formula & system & theory & result \\
\hline
oxidative addition of CH$_{3}$OH to Rh(C$_{2}$H$_{4}$)$_{2}$(acac) in the gas phase, giving RhH(C$_{2}$H$_{4}$)$_{2}$(CH$_{3}$O)(acac) & acac: acetylacetonate & ωB97X-D3(BJ) & r_O–H (broken bond, product geometry) 2.43 Å; Mayer bond order of the broken O-H bond in the product 0.02; interatomic distance R(Rh-O) of the newly created bond in the product 1.97 Å; Mayer bond index for the Rh-O bond formed in the product 0.72; interatomic distance R(Rh-H) of the newly created bond in the product 1.52 Å; Mayer bond index for the Rh-H bond formed in the product 0.85 \\
gas-phase oxidative-addition pathway from Mo(CH$_{2}$CHCHCH$_{2}$)$_{2}$ + H$_{2}$O to MoH(CH$_{2}$CHCHCH$_{2}$)$_{2}$(OH) & - & ωB97X-D3(BJ) & r_O–H (broken bond, product geometry) 2.84 Å; Mayer bond order of the broken O-H bond in the product 0.00; interatomic distance R(Mo-O) of the newly created bond in the product 1.96 Å; Mayer bond index for the Mo-O bond formed in the product 1.02; interatomic distance R(Mo-H) of the newly created bond in the product 1.67 Å; Mayer bond index for the Mo-H bond formed in the product 0.87 \\
the transition state of the gas-phase oxidative addition RhCl(PF3) + CH3OH → RhH(CH3O)Cl(PF3) & triplet path & ωB97X-D3(BJ) & O···H separation in the bond undergoing cleavage 1.51 Å; Mayer bond order for the O-H bond being cleaved 0.28; Rh···O separation in the nascent bond 2.04 Å; Mayer bond order (MBO) of the Rh–O bond being formed 0.53; Rh···H separation in the nascent bond 1.59 Å; Mayer bond order (MBO) of the Rh–H bond being formed 0.63 \\